| Crystal | Symmetry | Case | Theory | Result |
|---|---|---|---|---|
| trigonal PbHg₂Sc₃Hf₃N₅ | P3m1, #156 | - | r2SCAN meta-GGA | mean surface energy of the equilibrium shape 0.61 J/m²; share of the equilibrium shape on its main form of face 67 %; flatness of the equilibrium shape 4; elongation of the equilibrium shape 1; sphericity of the equilibrium shape 0.64; formation energy of a 5 nm particle -1.414 eV per atom |
| LiZnGeO2(BO3) | Pbam | (201) surface | r2SCAN meta-GGA | surface energy 0.86 J/m2 |
| triclinic ZnSc₅Nb₆O₂₄ | P1, #1 | - | r2SCAN meta-GGA | shear modulus 66 GPa; Young's modulus 176 GPa |
| tetragonal NdCoSi | P4/nmm, #129 | - | DFT (PBEsol) | energy of formation -0.73 eV/atom |
| monoclinic AgHgVO₄ | C2/c, #15 | gap: HSE06, wavelength: 352, thickness: 500 | an independent-particle absorption spectrum (r2SCAN, shifted to HSE06's gap) | computed height of the onset of absorption above the band gap 0.24 eV; refractive index at 352 nm 2.52; birefringence at 352 nm 0.229 |
| CsNaO | P213 | - | DFT (PBEsol) | volume 21.2 Å³/atom |
| hexagonal TbNiP | P6₃/mmc, #194 | - | r2SCAN meta-GGA | volume 16.9 Å³/atom |
| trigonal WAs₂Se₂ | P3m1, #156 | - | r2SCAN+rVV10 | net moment 0.00 μB/atom |